{"formula": "a C dangling bond (backed by three Si, a C adatom over a second-layer C) near the interface of nitrided SiO2 on the polar faces of 4H-SiC", "case": "0.5 Å into the amorphous SiO2 from interface 1, the Si face, (0001), of 4H-SiC against nitrided SiO2, total charge +1, reaction: C-H + H in a bond of the channel → bare C + H2", "xc": "HSE06", "remark": "one path at one site in one model; the bonds that change differ from those named; an end point may not be fully relaxed; more than one step, with one saddle converged; this method missed its lab check", "energy of the transition state relative to the neutral dangling bond alone, H2 in the gas and a hole at the valence edge of 4H-SiC [eV]": -1.14}